First-principles data

When MoOI3 adsorbate on the silicon-terminated (112) face of tetragonal-phase MoSi2 is calculated with rev-vdW-DF2 (remark: some starts fell apart, so it may be short-lived), the closest Mo(ads)–Si(surf) contact is 2.51 Å, the shortest adsorbate-surface Mo-Mo bond length is 3.22 Å, the closest I(ads)–Si(surf) contact is 2.62 Å, the closest O(ads)–Si(surf) contact is 1.74 Å, the closest O(ads)–Mo(surf) contact is 2.44 Å and the length of the longest Mo-I bond within the adsorbed species is 2.97 Å.